{"compound": "β-Si3N4(0001) with surface densities of 6.0 nm⁻² for NH2 and 6.0 nm⁻² for NH", "system": "band of the C-C stretch of CH bonded to two C (mixed with the bend of CH bonded to two C; the highest in wavenumber of 3 such; 2 modes per cell) at the reacting site after the step N-H* + SiPh(OMe)3 → N-SiPh(OMe)2* + MeOH, 1.5 nm² surface cell", "method": "r²SCAN+rVV10", "remark": "the product may have lower forms", "average interatomic distance in the bonds that stretch [angstrom]": 1.394, "Cartesian force constant of the bonded pair projected onto the bond axis [eV/Å²]": 31.9, "contrib. of named motion to band [%]": 70}
{"compound": "zinc-blende BN", "system": "point defect N_i, total magnetic moment 1 μB for q = 0 and 0 μB for q = -1", "method": "DFT-HSE06", "remark": "such values missed their lab check", "Franck–Condon relaxation energy in charge state 0 after a vertical transition from charge state -1 [eV]": 0.68, "Huang–Rhys S of the final charge state 0 after a vertical transition at the geometry of charge state -1": 5.9, "energy of the effective phonon mode at charge 0, 1D configuration coordinate for the 0/-1 transition [meV]": 107, "Franck–Condon relaxation energy in charge state -1 after a vertical transition from charge state 0 [eV]": 0.72, "Huang–Rhys S of the final charge state -1 after a vertical transition at the geometry of charge state 0": 6.1, "energy of the effective phonon mode at charge -1, 1D configuration coordinate for the 0/-1 transition [meV]": 109}